{"compound": "strained Si(001)-2x1:H (+1.5% in-plane, negative for compression)", "system": "neutral S atom on Si's site, surface supercell of 2.44 nm²", "method": "rev-vdW-DF2//r²SCAN+rVV10", "remark": "r2SCAN+rVV10 missed its lab check; may include the trapping of the dopant's carrier", "layer-9-to-layer-4 segregation energy, inter-row position, negative values favour segregation [eV]": 0.09, "energy change on moving the atom from the ninth to the fourth layer, beneath a dimer row [eV]": 0.03, "ΔE(9→6), negative when favorable [eV]": -0.01, "segregation energy, layer 9 → top layer, referenced to ½ H2 for the H released from that site, negative if favourable [eV]": -1.09}